Task: estimate the r2SCAN+rVV10 result for Ca3In2Sb4 (space group #58).
Answer: valence-band separation Ev1 − Ev2 0.05 eV

Task: estimate the r2SCAN result for MnP4 (space group #9).
Answer: valence-band separation Ev1 − Ev2 0.00 eV

Task: estimate the r2SCAN+rVV10 result for CsPbYI6 (space group P312).
Answer: valence-band separation Ev1 − Ev2 0.30 eV

Q: What does r2SCAN give for ZrS2 (space group #227)?
A: The valence-band separation Ev1 − Ev2 is 0.00 eV.

Task: estimate the r2SCAN result for TlY(CO3)2 (space group #15).
Answer: valence-band separation Ev1 − Ev2 0.28 eV

Task: estimate the r2SCAN result for Rb2LiBO3 (space group #5).
Answer: valence-band separation Ev1 − Ev2 0.01 eV

Q: What does r2SCAN+rVV10 give for K3NdPm2Te6 (space group #12)?
A: The valence-band separation Ev1 − Ev2 is 0.00 eV.

Task: estimate the r2SCAN+rVV10 result for Tl3ErI6 (space group #5).
Answer: valence-band separation Ev1 − Ev2 0.36 eV

Q: What does r2SCAN+rVV10 give for KAg3TiS4 (space group #215)?
A: The valence-band separation Ev1 − Ev2 is 0.00 eV.

Task: estimate the r2SCAN+rVV10 result for Cs3SrCd2Cl9 (space group P-3m1).
Answer: valence-band separation Ev1 − Ev2 0.00 eV

Q: What does r2SCAN give for KB3SeO7 (space group #14)?
A: The valence-band separation Ev1 − Ev2 is 0.00 eV.

Task: estimate the r2SCAN result for CaBi2Ta2O9 (space group #12).
Answer: valence-band separation Ev1 − Ev2 0.01 eV

Q: What does r2SCAN give for Ca2MgS3 (space group Immm)?
A: The valence-band separation Ev1 − Ev2 is 0.00 eV.

Q: What does r2SCAN give for SrAgP (space group P63/mmc)?
A: The valence-band separation Ev1 − Ev2 is 0.00 eV.

Q: What does r2SCAN+rVV10 give for C7H8O2S2 (space group #14)?
A: The valence-band separation Ev1 − Ev2 is 0.00 eV.

Task: estimate the r2SCAN+rVV10 result for Cs2Hg3I8·H2O (space group Cm).
Answer: valence-band separation Ev1 − Ev2 0.00 eV

Q: What does r2SCAN give for CsKBi2O4 (space group #5)?
A: The valence-band separation Ev1 − Ev2 is 0.61 eV.

Q: What does r2SCAN give for Ba3Pa2O5N2 (space group I4/mmm)?
A: The valence-band separation Ev1 − Ev2 is 0.27 eV.

Task: estimate the r2SCAN result for Na3Ag3As2 (space group #166).
Answer: valence-band separation Ev1 − Ev2 0.00 eV

Task: estimate the r2SCAN result for Na3OsN3 (space group Cmcm).
Answer: valence-band separation Ev1 − Ev2 0.19 eV

Task: estimate the r2SCAN+rVV10 result for ordered MgTe0.2Se0.8 (space group #119).
Answer: valence-band separation Ev1 − Ev2 0.65 eV

Task: estimate the r2SCAN result for CaWON2 (space group #1).
Answer: valence-band separation Ev1 − Ev2 0.15 eV

Task: estimate the r2SCAN+rVV10 result for C8H9NO2 (space group #14).
Answer: valence-band separation Ev1 − Ev2 0.00 eV

Q: What does r2SCAN+rVV10 give for TlScGeCl6 (space group P312)?
A: The valence-band separation Ev1 − Ev2 is 1.05 eV.

Task: estimate the r2SCAN+rVV10 result for RbTl2TmI6 (space group R3).
Answer: valence-band separation Ev1 − Ev2 0.19 eV

Task: estimate the r2SCAN result for IrP3O9 (space group #9).
Answer: valence-band separation Ev1 − Ev2 0.00 eV

Q: What does r2SCAN+rVV10 give for C14H16BrNO4 (space group #4)?
A: The valence-band separation Ev1 − Ev2 is 0.13 eV.

Q: What does r2SCAN give for CuAuAl2O4 (space group #187)?
A: The valence-band separation Ev1 − Ev2 is 0.17 eV.

Q: What does r2SCAN give for BaCuP (space group #187)?
A: The valence-band separation Ev1 − Ev2 is 0.00 eV.

Q: What does r2SCAN give for Mg2ScNbO6 (space group #146)?
A: The valence-band separation Ev1 − Ev2 is 0.00 eV.

Q: What does r2SCAN+rVV10 give for C16H24N6O8 (space group #2)?
A: The valence-band separation Ev1 − Ev2 is 0.04 eV.

Task: estimate the r2SCAN result for K3Ta3Si2O13 (space group #189).
Answer: valence-band separation Ev1 − Ev2 0.00 eV